Simulation summary

formula; symmetry; case; theory; remark; result
gaseous TaF2; -; name: tantalum difluoride; ωB97M-V//ωB97X-D3(BJ); "the doublet is spin-contaminated, so the true gap may differ much; a ground state's spin is unsure"; electronic spin-state splitting E_doublet − E_quartet -0.05 eV
indium zinc oxide (amorphous, 1 In per 5 Zn); -; O atom (bonded to 3 Zn at 1.89 to 1.93 Å), defect-free, quenched sample 1; HSE06 on r²SCAN geometries; "such values missed their lab check; a learned potential made the glass"; oxygen-17 quadrupolar coupling C_Q 3.06 MHz
InGaZnO4 (amorphous); -; "O atom (bonded to 1 In, 1 Ga and 2 Zn; 3.17 Å from the defect) at interstitial H (charge -1; as a hydroxyl; nearest metals Ga at 2.6 Å, Zn at 2.6 Å, Zn at 2.8 Å, In at 2.9 Å and In at 3.1 Å)"; r2SCAN; "not checked against measurements; a learned potential made the glass; metals trap two of the electrons, and in HSE06 such forms are almost never as stable as charge +1; without the cell's charged background, about 0.2 eV higher per unit of positive charge; with the core hole its sign may differ"; "O 1s binding energy shift in the initial-state approximation, relative to the O mean in the pristine film -0.08 eV; initial-state chemical shift of the O 1s XPS binding energy from the same atom's defect-free value -0.45 eV"
hydroxyl-terminated α-Al2O3(0001) at a bridging OH coverage of 15.3 nm⁻²; -; "C atom (bonded to 2 H, C and Zn; one of 2 alike) of intact adsorbed ZnEt2, coverage 0.73 per nm²"; r²SCAN ΔSCF on r²SCAN+rVV10 geometries; not checked against measurements; "core-level C 1s binding-energy shift (relative to C bonded to 2 H, C and Zn in gaseous ZnEt2) -1.58 eV; initial-state part of the C 1s shift (relative to C bonded to 2 H, C and Zn in gaseous ZnEt2) -0.68 eV; final-state (screening) part of the C 1s shift (relative to C bonded to 2 H, C and Zn in gaseous ZnEt2) -0.90 eV"
polar orthorhombic (Pca21) Hf0.5Zr0.5O2 with Ge on 6.25% of the cation sites; -; clamped to the polar phase's (111) plane at 0% biaxial strain, in its own lowest orientation, one quasi-random Hf15Zr15Ge2O64 cell; r²SCAN+rVV10; -; "effective coordination number (ECN) of O 3.2; mean O bond length 2.109 Å"
Y,Nb-codoped polar orthorhombic HfO2 (Pca2₁) with 6.25% Y and 6.25% Nb on the cation sites; -; stress-free, one quasi-random Hf28Y2Nb2O64 cell, uniform polarization reversal with the polar and spacer layers swapping roles; LDA; "the same calculation in r2SCAN+rVV10 missed its lab check; another path to the same state is lower; real films switch at far lower fields"; "homogeneous-switching coercive field from the path's steepest slope, forward 18.9 MV/cm; backward intrinsic coercive field (maximum-slope estimate from the switching path) 19.2 MV/cm"
initially bare RuAl(110), after adsorbing 16.0 F per nm²; -; removal of one surface atom as AlF3(g), 1.00 nm² cell; r²SCAN+rVV10; "not checked against measurements; a rebuilt layer, which a real surface needn't reach; an upper bound; r2SCAN+rVV10's magnetism here may be an artefact"; ΔE_rem (minimum over sites found, any ligands supplied by the surface) 2.88 eV
Au; Fm-3m; free-standing 0.99 nm diameter [111] nanowire, 31 atoms per repeat; PBEsol on rescaled r²SCAN geometries; this method missed its lab check on elements' work functions; workfunction ϕ 4.93 eV
unpassivated silicon (100) in the p(2×2) tilted-dimer structure; -; reacted GeH4 (split into GeH3 (on Si) and H (on Si)), coverage 0.85 per nm²; r²SCAN on r²SCAN+rVV10 geometries; other products may be lower; ΔE_vac relative to the adsorbate-free surface -0.18 eV
freestanding ZrO2 membrane with (-111) faces and 5 cation layers, derived from the monoclinic P21/c polymorph; -; with 4 × (O replaced by NH) on each face per 44 Å² cell; one-shot HSE06 on r²SCAN+rVV10 orbitals and geometries; "not checked against measurements; sensitive to the arrangement of H; the k-mesh can miss a band edge"; "mean ionization potential (IP) of the top and bottom surfaces 5.45 eV; electron affinity χ (two-surface average) 0.81 eV; calculated VBM–CBM gap (counting any surface states) 4.64 eV"
the gas-phase dissociative electron attachment e⁻ + SiFCl → SiCl⁻ + F; -; -; r²SCAN-D4//ωB97X-D3(BJ); not checked against measurements; thermochemical threshold at 0 K 4.88 eV
initially bare amorphous HfO2, after adsorbing 10.0 HCl per nm²; -; reaction HCl(g) → HCl(surface, split or whole), 1.20 nm² cell; r²SCAN+rVV10; "not checked against measurements; a rebuilt layer, which a real surface needn't reach; one patch of a glass that a learned potential made"; "mean reaction energy between zero coverage and this coverage -1.18 eV; mean energy change of the reaction on going from 7.5 nm⁻² to this coverage -0.62 eV"